| compound | symmetry | method | remark | computed band gap [eV] |
|---|---|---|---|---|
| monoclinic cesium holmium thulium selenide (Cs3HoTm2Se6) | C2/m, No. 12 | r²SCAN+rVV10 | 4f levels left out | 2.10 |
| monoclinic barium strontium uranium oxide (BaSr2UO6) | Pc, No. 7 | HSE06 | - | 4.17 |
| orthorhombic Pd-Ag-Sn compound Pd8AgSn2 | Immm, No. 71 | r2SCAN | - | 0.00 |
| rhombohedral TlLaSeS | R3m, No. 160 | HSE06 | - | 2.35 |
| orthorhombic gold phosphide (Au3P) | Pmmn, No. 59 | HSE06 | - | 0.00 |
| La6SnAs2Se3 | C2/m | r²SCAN+rVV10 | - | 0.00 |
| monoclinic sodium yttrium rhodium oxide (Na2YRhO4) | P2/m, No. 10 | HSE06 | - | 2.90 |
| tetragonal BeZnGe2As4 | I-4, No. 82 | GW (G0W0 from r²SCAN) | - | 1.46 |